First-principles data

[HSE06 (partly with r2SCAN force constants) + T-matrix and Boltzmann transport] wurtzite ZnO (P63mc), Ce on Zn's site, charge +2, no free-carrier scattering, 1e20 defects/cm³, averaged over directions (remark: the same calculation in r2SCAN missed its lab check on dopants that give free carriers; the defect's scattering is probably a little low): lattice thermal conductivity κL at 200 K = 33.0 W m-1 K-1, lattice thermal conductivity κL at 400 K = 19.4 W m-1 K-1, lattice thermal conductivity κL at 600 K = 13.7 W m-1 K-1
[PBEsol (partly with r2SCAN force constants) + T-matrix and Boltzmann transport] rutile SnO2, substitutional Mn on the Sn site, neutral, 3 unpaired electrons, 1e20 defects/cm³, averaged over directions (remark: the same calculation in r2SCAN missed its lab check; leaves out scattering by the defect's spin or reorientation): lattice thermal conductivity κL at 200 K = 51.9 W m-1 K-1, lattice thermal conductivity κL at 400 K = 24.3 W m-1 K-1, lattice thermal conductivity κL at 600 K = 15.7 W m-1 K-1
[HSE06 (partly with r2SCAN force constants) + T-matrix and Boltzmann transport] wurtzite InN, substitutional vanadium on the In site, charge +2, no free-carrier scattering, 1e20 defects/cm³, averaged over directions (remark: the same calculation in r2SCAN missed its lab check on dopants that give free carriers; the defect's scattering is probably a little low; the change in the bonds probably reaches beyond the atoms calculated; from a small supercell, whose images affect the defect strongly): lattice thermal conductivity κL at 200 K = 93.9 W m-1 K-1, lattice thermal conductivity κL at 400 K = 49.1 W m-1 K-1, lattice thermal conductivity κL at 600 K = 34.1 W m-1 K-1
[r2SCAN + T-matrix and Boltzmann transport] zinc-blende ZnSe (F-43m), Ga on Zn's site, charge +1, no free-carrier scattering, 1e20 defects/cm³ (remark: this method missed its lab check on dopants that give free carriers; the defect's scattering is probably a little low): lattice thermal conductivity κL at 200 K = 26.6 W m-1 K-1, lattice thermal conductivity κL at 400 K = 12.3 W m-1 K-1, lattice thermal conductivity κL at 600 K = 7.66 W m-1 K-1